Simulation summary

Within PET-OMat-S (machine-learned potential), Pt2Cu5Ge in Pbam, #55 is found to have a Hill shear modulus of 51.71 GPa, a polycrystalline Young's modulus (Hill) of 140.0 GPa, a Poisson's ratio ν_H in the Hill approximation of 0.354, an aggregate compressional wave velocity V_P of 4.325 km s⁻¹, a speed of sound (shear waves, polycrystal) of 2.058 km s⁻¹ and a Debye temperature from elastic wave velocities of 291.1 K.

the Ti2Ni2Zn3(10-11) surface in R-3m, #166 (10.7 Å thin film) was studied in HSE, where its workfunction equals 3.3 eV.

Within r²SCAN, the (101) surface of CoNi4Si10 in I4/m (9.1 Å film) is found to have a γ_surf of 1.7 J m-2.

Within r²SCAN, ScZrCoSi2 in C2/m, #12 is found to have a separation of the closest pair of atoms of 2.248 angstrom.

Within v2-sregTM, the ZrGaSe(100) surface in P4/nmm, #129 (5.5 Å thin film) is found to have a theoretical E_gap of 0.0 eV.

Within r²SCAN, ZrTaCoNi3 in R3m, #160 is found to have a V/N of 13 Å³ per atom.

Within GGA-PBEsol, Fe2GaAl in Fm-3m, #225 is found to have a lattice parameter a of 5.696 angstrom.

Within HSE, the (11-20) surface of Sc4Au2AgGa in R-3m (9.5 Å film) is found to have a theoretical E_gap of 0.0 eV.

A neutral Ge interstitial in Ge3Si in R-3, #148 (in the silicon-rich limit, using a cell of 64 atoms) was studied in DFT-LDA (remark: doubtful: it includes the strain energy of another functional's geometry), where its formation energy E_f equals 2.4 eV.

Within HSE, SbTeS in P-1, #2 (remark: doubtful: the cell's symmetry or starting geometry may have kept it from a lower structure) is found to have a V/N of 30 Å³ per atom.

A neutral H interstitial in Au6AgSn in P-6m2 (24-atom cell, from the pure elements) was studied in GGA-PBEsol, where its formation energy E_f equals 0.8 eV.

A neutral O vacancy (site 4 of 4) in kaliochalcite (KH3Cu2S2O10) (36-atom simulation cell) was studied in HSE (remark: doubtful), where its theoretical largest E_g near the Fermi energy equals 2.575 eV.